DFT results

| Crystal | Space group | System | Theory | Remark | γ_surf [J/m^2] |
|---|---|---|---|---|---|
| Ag3Mg13(011) surface | P-6m2 | - | DFT-r2SCAN | - | 0.76 |
| GaPt5Mn2(110) surface | Cmmm | - | DFT-r2SCAN | - | 1.87 |
| PtICl | R-3m | (31-42) surface | r²SCAN+rVV10 | - | 0.15 |
| YSiSe3(010) surface | P21/c | - | r²SCAN+rVV10 | - | 0.56 |
| PdLiTe(331) surface | F-43m | - | DFT-r2SCAN | - | 0.62 |
| Sc3CoC4 | Immm | (001) surface | DFT-r2SCAN | - | 1.96 |
| NbLaN2(112) surface | Pnma | - | DFT-r2SCAN | - | 1.37 |
| Ti2In2O7(211) surface | Fd-3m | - | DFT-r2SCAN | - | 0.83 |
| AlFeU(122) surface | Amm2 | - | DFT-r2SCAN | - | 1.50 |
| Na2AgP | Cmcm | (100) surface | r²SCAN+rVV10 | - | 0.52 |
| Zr6ON2 | Pnnm | (113) surface | DFT-r2SCAN | - | 1.83 |
| MgLi2GeO4(010) surface | Pc | - | DFT-r2SCAN | - | 1.05 |
| TaCuO3(10-10) surface | R-3c | - | DFT-r2SCAN | - | 0.69 |
| Ga26PbN27(100) surface | Fm-3m | - | DFT-r2SCAN | - | 0.72 |
| CuRhBa2(0001) surface | P63/mmc | - | r²SCAN+rVV10 | - | 0.31 |
| In5As3Se3(100) surface | Pmm2 | - | DFT-r2SCAN | - | 0.48 |
| Dy2InGe2 | P4/mbm | (201) surface | DFT-r2SCAN | - | 0.94 |
| CoLaO3(10-2) surface | C2/c | - | DFT-r2SCAN | - | 1.24 |
| CaPd5 | P6/mmm | (11-20) surface | DFT-r2SCAN | - | 1.42 |
| Y7Lu8SbO24(0001) surface | P-3m1 | - | DFT-r2SCAN | may be polar | 1.50 |
| Ga4Pt4Rb(100) surface | I4/m | - | DFT-r2SCAN | perhaps lowered by a distortion | 0.56 |
| SrAu2O4 | I41/a | (121) surface | DFT-r2SCAN | - | 1.33 |
| columbite Nb2CaO6(311) surface | - | - | r²SCAN+rVV10 | - | 1.16 |
| HfRh3Ge2 | P63/mmc | (0001) surface | DFT-r2SCAN | - | 1.64 |
| rock-salt SnSe(311) surface | Fm-3m | - | r²SCAN+rVV10 | - | 0.35 |
| Sr4LaO(BO3)3 | Cm | (130) surface | DFT-r2SCAN | - | 0.89 |
| Ti3SiC(011) surface | Cmcm | - | DFT-r2SCAN | - | 2.30 |
| TaCu2TlS4(010) surface | Ama2 | - | DFT-r2SCAN | - | 0.12 |
| Co2B | I4/mcm | (321) surface | DFT-r2SCAN | - | 2.79 |
| Nb2Si(332) surface | I4/mcm | - | DFT-r2SCAN | - | 2.56 |
| Bi3Ba(331) surface | Pm-3m | - | DFT-r2SCAN | - | 0.33 |
| Ni6NbZr(30-31) surface | P-6m2 | NM calculation | DFT-r2SCAN | - | 2.44 |